Computed values

KNbS3 in Amm2, -3.6% uniaxial strain along [001]
functional: GGA-PBEsol
atomic volume: 22.6 A^3/atom